Formula & Space group & Case & Theory & Remark & Result \\
\hline
Sc-Mo-Ag compound Sc31MoAg32 & Im-3m & - & r2SCAN meta-GGA & - & volumetric mass density 6.48 g/cc; formation energy with respect to competing phases 31 meV/atom; cohesion energy 3.71 eV atom⁻¹; DOS at EF 0.72 per eV per atom \\
SrLa2WO7 & P21/c & - & HSE06 hybrid DFT & - & calculated smallest direct gap 4.33 eV \\
Cu2In2TeS3 & C2 & - & r2SCAN meta-GGA & - & bulk modulus K 66 GPa \\
Ta-Be compound Ta2Be3 & Cmcm & (170) face & r2SCAN meta-GGA & - & surface energy σ 3.04 J m⁻² \\
Sm3SbO3 & C2/m & - & r2SCAN meta-GGA & - & volumetric mass density 7.37 g/cc; formation energy with respect to competing phases 23 meV/atom \\
Pb4SnTeS4 & R3m & - & r2SCAN+rVV10 & - & formation energy -0.58 eV atom⁻¹ \\
Mg-Hf-In compound MgHfIn2 & P4/mmm & (111) face & RPBE & on (111), next to Hf and Mg & RPBE dissociative adsorption energy of H2O (adjacent fragments) -1.61 eV \\
cadmium tin sulfide (CdSnS) & P2_1/m & - & r2SCAN+rVV10 & - & formation energy -0.21 eV atom⁻¹ \\
Hf-Co-In compound Hf2CoIn & C2/m & (001) face, spin polarisation off & r2SCAN+rVV10 & - & work function φ 4.40 eV \\
magnesium boride (MgB7) & Imma & H_i defect & r2SCAN meta-GGA & - & volume change on inserting one H atom 3.9 Å³; change in total cell magnetisation on addition of one hydrogen atom 0.00 μB \\
LaAsO4 & I4_1/a & (001) face & r2SCAN meta-GGA & - & ionization potential (IP) 7.19 eV \\
CaCN2 & R-3m & - & HSE06 hybrid DFT & - & calculated Eg 4.86 eV \\